thermal ALD of Cu on Cu(111) from [CuCl]3, then chd, doses: 10 Pa for 2 s then 100 Pa for 10 s, with 5 s purges, chd: 1,3-cyclohexadiene / a mean-field microkinetic model on r2SCAN+rVV10//rev-vdW-DF2 (worse than guessing on published processes) (remark: this model missed its lab check; growth may be false or begin too cold, as the functionals may put it too far downhill; no growth of Cu) / net Cu atom uptake per ALD cycle at 100 °C 0.00 atoms/nm² / net Cu atom uptake per ALD cycle at 200 °C 0.00 atoms/nm² / net Cu atom uptake per ALD cycle at 300 °C 0.0056 atoms/nm² / net Cu atom uptake per ALD cycle at 400 °C 0.038 atoms/nm²